Simulation summary

| compound | space group | functional | magnetic moment [μB/atom] |
|---|---|---|---|
| Mn4AlSnC2 | P-6m2 | r2SCAN | 0.00 |
| YTi2Nb | P4/mmm | r2SCAN | 0.00 |
| CuInCr4S8 | R3m | r2SCAN | 0.86 |
| Nb2NiB2 | Cmmm | r2SCAN | 0.00 |
| Cr2MnIrN | Pmm2 | r2SCAN | 0.00 |
| Ba₆Se₅ | C2/m, no. 12 | r2SCAN+rVV10 | 0.08 |
| UTlCl₄ | C2/c, no. 15 | r2SCAN+U | 0.50 |
| PuNp₂Ca₃N₆ | C2/m, no. 12 | r2SCAN | 0.83 |